an O vacancy with added N near the interface of amorphous Al2O3 on bixbyite In2O3(001), 2.4 Å into the bixbyite In2O3 from interface 1 by hybrid DFT (HSE06) (remark: one site in one model; the passivant doesn't stay bonded at the defect; the defect moves or rebonds away from this site; includes a wider rearrangement of the stack; an unsure charge correction; this method missed its lab check) -> +5/+4 thermodynamic transition level with respect to the VBM of bixbyite In₂O₃ 0.99 eV